Computed values

HSE06 on r2SCAN geometries run on amorphous indium gallium oxide with an atomic In:Ga ratio of 1:2, In atom (neighbours O at 2.05, 2.11, 2.18 and 2.23 Å; H at 1.71 Å; nearest metal Ga at 3.21 Å; 1.71 Å from the defect) at an O vacancy holding one H (charge -1; as H on metal; the missing O was bonded to 2 In and 1 Ga; nearest metals In at 1.6 Å, Ga at 1.8 Å, In at 2.5 Å, Ga at 3.1 Å and Ga at 3.3 Å) (remark: such values missed their lab check, which had only other elements; a learned potential made the glass; metals trap two of the electrons, and in HSE06 such forms are almost never as stable as charge +1) finished: QCC C_Q for In-115 = -375 MHz, EFG tensor asymmetry = 0.31
HSE06 on r2SCAN geometries run on amorphous In-Ga-Zn oxide (In:Ga:Zn = 2:1:3), In atom (bonded to 5 O; to 6 O without the defect; 2.53 Å from the defect) at an O vacancy holding one H (charge -1; as H on metal; the missing O was bonded to 3 In and 1 Zn; nearest metals In at 2.0 Å, Zn at 2.4 Å, In at 2.4 Å, In at 2.5 Å and Zn at 2.9 Å) (remark: such values missed their lab check, which had only other elements; a learned potential made the glass; metals trap two of the electrons, and in HSE06 such forms are almost never as stable as charge +1; includes a lasting rearrangement of the glass) finished: QCC C_Q for In-115 = 180 MHz
HSE06 on r2SCAN geometries run on amorphous In-Zn oxide (In:Zn = 1:3), In atom (bonded to 6 O at 2.14 to 2.30 Å), defect-free, quenched sample 7 (remark: such values missed their lab check, which had only other elements; a learned potential made the glass) finished: QCC C_Q for In-115 = -183 MHz
r²SCAN run on amorphous In-Ga-Zn-O (In:Ga:Zn = 3:2:1), In atom (bonded to 5 O; 3.59 Å from the defect) at an O vacancy (charge 0; the missing O was bonded to 1 In and 2 Ga; nearest metals Ga at 1.5 Å, Ga at 1.7 Å, In at 2.7 Å, Ga at 3.3 Å and Zn at 3.6 Å) (remark: such values missed their lab check, which had only other elements; a learned potential made the glass) finished: QCC C_Q for In-115 = -210 MHz, EFG tensor asymmetry = 0.53
HSE06 on r2SCAN geometries run on amorphous In-Ga-Zn-O (In:Ga:Zn = 2:3:1), In atom (neighbours O at 2.07, 2.09, 2.19, 2.20 and 2.21 Å; nearest metal Ga at 3.22 Å; 1.98 Å from the defect) at an O vacancy (charge +2; the missing O was bonded to 1 In and 2 Ga; nearest metals Ga at 2.0 Å, In at 2.0 Å, Ga at 3.0 Å, Ga at 3.1 Å and Ga at 3.5 Å) (remark: such values missed their lab check, which had only other elements; a learned potential made the glass) finished: QCC C_Q for In-115 = 190 MHz, EFG tensor asymmetry = 0.75
r²SCAN run on amorphous In-Ga oxide (In:Ga = 1:5), In atom (bonded to 5 O; 3.66 Å from the defect) at an O vacancy (charge +2; the missing O was bonded to 1 In and 2 Ga; nearest metals Ga at 1.9 Å, In at 2.2 Å, Ga at 2.3 Å, Ga at 3.2 Å and Ga at 3.3 Å) (remark: such values missed their lab check, which had only other elements; a learned potential made the glass) finished: QCC C_Q for In-115 = 212 MHz, EFG tensor asymmetry = 0.17
HSE06 on r2SCAN geometries run on amorphous indium zinc oxide with an atomic In:Zn ratio of 1:1, In atom (with a share of the trapped electrons; neighbours O at 2.08, 2.11 and 2.28 Å; nearest metal In at 2.82 Å; 3.17 Å from the defect) at interstitial H (charge -1; as a hydroxyl; nearest metals In at 2.6 Å, In at 2.7 Å, In at 3.2 Å, In at 3.2 Å and In at 3.4 Å) (remark: such values missed their lab check, which had only other elements; a learned potential made the glass; it may ionize in a larger cell; metals trap two of the electrons, and in HSE06 such forms are almost never as stable as charge +1) finished: QCC C_Q for In-115 = 379 MHz, EFG tensor asymmetry = 0.84
HSE06 on r2SCAN geometries run on amorphous In-Ga-Zn-O (In:Ga:Zn = 4:1:1), In atom (bonded to 4 O and 1 H; to 5 O without the defect; 2.12 Å from the defect) at an O vacancy holding one H (charge +1; as H on metal; the missing O was bonded to 3 In; nearest metals In at 2.1 Å, In at 2.2 Å, In at 2.2 Å, In at 3.0 Å and In at 3.5 Å) (remark: such values missed their lab check, which had only other elements; a learned potential made the glass) finished: QCC C_Q for In-115 = 418 MHz
r²SCAN run on amorphous In-Ga-Zn oxide (In:Ga:Zn = 1:4:1), In atom (bonded to 5 O at 2.07 to 2.20 Å), defect-free, quenched sample 6 (remark: such values missed their lab check, which had only other elements; a learned potential made the glass) finished: QCC C_Q for In-115 = 179 MHz, EFG tensor asymmetry = 0.77
HSE06 on r2SCAN geometries run on amorphous In-Ga-Zn oxide (In:Ga:Zn = 3:1:1), In atom (neighbours O at 2.12, 2.17, 2.17, 2.20 and 2.36 Å; H at 1.93 Å; nearest metal In at 3.16 Å; 1.93 Å from the defect) at an O vacancy holding two H (charge +2; as one H on metal and a hydroxyl; the missing O was bonded to 3 In and 1 Zn; nearest metals In at 2.1 Å, In at 2.2 Å, Zn at 2.7 Å, In at 2.7 Å and Zn at 2.9 Å) (remark: such values missed their lab check, which had only other elements; a learned potential made the glass) finished: QCC C_Q for In-115 = -87 MHz, EFG tensor asymmetry = 0.50
r²SCAN run on a-In2O3, In atom (bonded to 5 O; 3.65 Å from the defect) at two interstitial H from a split H2 (charge 0; as one H on metal and a hydroxyl; the metals nearest to either H are In at 1.7 Å, In at 2.7 Å, In at 2.8 Å, In at 2.9 Å and In at 3.2 Å) (remark: such values missed their lab check, which had only other elements; a learned potential made the glass; includes a lasting rearrangement of the glass) finished: QCC C_Q for In-115 = -96 MHz, EFG tensor asymmetry = 0.69
HSE06 on r2SCAN geometries run on amorphous In-Ga-Zn-O (In:Ga:Zn = 1:2:1), In atom (bonded to 5 O at 2.07 to 2.19 Å), melt-quench model no. 7, without defects (remark: such values missed their lab check, which had only other elements; a learned potential made the glass; the sign means little, as η is near 1) finished: QCC C_Q for In-115 = -277 MHz
HSE06 on r2SCAN geometries run on amorphous indium zinc oxide with an atomic In:Zn ratio of 5:1, In atom (bonded to 6 O at 2.12 to 2.34 Å) (the 3rd highest in coupling of 3 such), melt-quench model no. 4, without defects (remark: such values missed their lab check, which had only other elements; a learned potential made the glass; the sign means little, as η is near 1) finished: QCC C_Q for In-115 = -191 MHz
HSE06 on r2SCAN geometries run on amorphous indium gallium oxide with an atomic In:Ga ratio of 1:1, In atom (bonded to 6 O at 2.10 to 2.40 Å), melt-quench model no. 7, without defects (remark: such values missed their lab check, which had only other elements; a learned potential made the glass) finished: QCC C_Q for In-115 = -151 MHz
r²SCAN run on amorphous In-Ga oxide (In:Ga = 2:1), In atom (bonded to 6 O at 2.07 to 2.23 Å), defect-free, quenched sample 8 (remark: such values missed their lab check, which had only other elements; a learned potential made the glass) finished: QCC C_Q for In-115 = 170 MHz, EFG tensor asymmetry = 0.71
LAK on r2SCAN geometries run on amorphous In-Ga-Zn oxide (In:Ga:Zn = 10:1:1), In atom (bonded to 5 O; to 6 O without the defect; 2.37 Å from the defect) at an O vacancy (charge +2; the missing O was bonded to 4 In; nearest metals In at 2.2 Å, In at 2.4 Å, In at 2.7 Å, In at 2.8 Å and In at 3.5 Å) (remark: such values missed their lab check, which had only other elements; a learned potential made the glass; the sign means little, as η is near 1) finished: QCC C_Q for In-115 = 162 MHz